First-principles data

| Crystal | Space group | System | Theory | Remark | Defect formation enthalpy ΔHf [eV] |
|---|---|---|---|---|---|
| Sc4Ru3Co | I4/mmm | neutral interstitial H, 32-atom supercell, elemental reference states | HSE06 | doubtful: it includes the strain energy of another functional's geometry | -0.93 |
| Hf4ZnInC2 | P-6m2 | neutral Hf vacancy (site 2 of 2), 32-atom supercell, elemental reference states | PBEsol | - | 4.93 |
| BaSn2Te3 | Pmc21 | neutral antisite Sn on the Te sublattice (next to 2 Ba and 4 Sn), 24-atom supercell, elemental reference states | MACE-MPA-0 (machine-learned potential) | - | 1.39 |
| Sc3TaPt12 | P4/mmm | neutral Pt vacancy (site 1 of 5), 32-atom supercell, elemental reference states | r2SCAN-L | doubtful: it includes the strain energy of another functional's geometry | 1.95 |
| monoclinic BaCO3 | P21/m | neutral interstitial Cu, 40-atom supercell, elemental reference states | HSE06 | - | 4.13 |
| NaLa2FeO6 | R-3 | neutral interstitial H, 30-atom supercell, elemental reference states | r2SCAN+rVV10 | - | -0.14 |
| SiO2 | Im-3m | neutral O vacancy (site 1 of 2), silicon-rich, 24 atoms/cell | vdW-DF2 | - | 1.51 |
| Ca2LaCu4Si4 | Immm | neutral Cu vacancy (4-fold site), 33-atom cell, from the pure elements | r2SCAN+SOC | doubtful: it includes the strain energy of another functional's geometry | 1.22 |
| MgCrGaS4 | Imma | neutral Mg vacancy, 28-atom supercell, elemental reference states | HSE06 | doubtful: it includes the strain energy of another functional's geometry | 5.65 |
| W2Ir9Pd | P4/mmm | neutral antisite Ir on the W sublattice, 48-atom supercell, elemental reference states | PBEsol | - | 1.73 |
| OsCd2C6N6 | P-31m | neutral N vacancy, 30-atom cell, from the pure elements | r²SCAN | - | 4.58 |
| Y5Rh2Pd | Fmmm | neutral antisite Y on the Rh sublattice, 32-atom supercell, elemental reference states | PBEsol | doubtful: it relaxed to a cell whose proportions differ from the given one's by over 8% | 3.89 |
| KBiS2 | P-3m1 | neutral K vacancy, 36-atom supercell, elemental reference states | PBEsol | - | 2.87 |
| TaW4N5 | P-6m2 | neutral W vacancy (site 1 of 2), 40-atom supercell, elemental reference states | HSE06 | doubtful: it includes the strain energy of another functional's geometry | -2.41 |
| Al6N4PSb | Cm | neutral Al vacancy (site 1 of 6), 24-atom supercell, elemental reference states | PBEsol | doubtful: it relaxed to a cell whose proportions differ from the given one's by over 8% | 2.49 |
| InTaO4 | Pnc2 | neutral antisite Ta on the In sublattice, 24-atom supercell, elemental reference states | MACE-MPA-0 (machine-learned potential) | - | -2.27 |
| MgAu14Al | P4/mmm | neutral Mg-on-Au antisite (site 4 of 5), 32-atom cell, from the pure elements | HSE06 | doubtful: it includes the strain energy of another functional's geometry | -0.87 |
| TiGe3O8 | P2/m | neutral O vacancy (site 4 of 4), 48-atom cell, from the pure elements | LDA | doubtful: it includes the strain energy of another functional's geometry | 5.47 |
| Hf2RuAl3 | R-3m | neutral Hf vacancy, 24-atom supercell, elemental reference states | PBEsol | - | 3.08 |
| BaPt4In | F-43m | neutral Pt vacancy, 24-atom supercell, elemental reference states | rMS-RPBEl | doubtful: it includes the strain energy of another functional's geometry | 1.41 |
| Fe8Co | I4/mmm | neutral Fe vacancy (next to 8 Fe), iron-rich, 27 atoms/cell | r²SCAN | - | 1.97 |
| TaW2Mo4 | I4mm | neutral W vacancy (8-fold site), 35-atom supercell, elemental reference states | r2SCAN+SOC | - | 4.03 |
| SrRhAuGa2 | P4/nmm | neutral Sr vacancy, 30-atom supercell, elemental reference states | MACE-MPA-0 (machine-learned potential) | - | 3.10 |
| Sc3Ir2Zn | P4/mmm | neutral Ir-on-Zn antisite, 24-atom cell, from the pure elements | HSE06 | doubtful: it includes the strain energy of another functional's geometry | -1.34 |